DFT results

hydroxylated m-HfO$_{2}$($\bar{1}$11) (2.3 terminal OH and 2.3 μ-OH per nm²), band of the bend of OH bonded to two Hf (the 5th highest in wavenumber of 5 such; one mode per cell) at the reacting site after the step O-H* + TiCl4 → O-TiCl3* + HCl, cell covering 1.3 square nanometres; rev-vdW-DF2 (remark: not checked against measurements; the product may have lower forms); integrated IR absorption intensity per cell, polarised along the surface normal: 1.3 km/mol
reaction Cu(P(CH3)3)(acac)* → Cu(CH3C(O)CHC(CH2)O)(P(CH3)3)* + H* on Al/Cu-terminated θ-CuAl2(101), acac: acetylacetonate; r2SCAN+rVV10//rev-vdW-DF2 (remark: the same calculation in rev-vdW-DF2 missed its lab check; only an estimate, as no saddle converged); forward activation barrier from the adsorbed reactant: 0.72 eV; E$_{TS}$ relative to the gas-phase reactant: -2.32 eV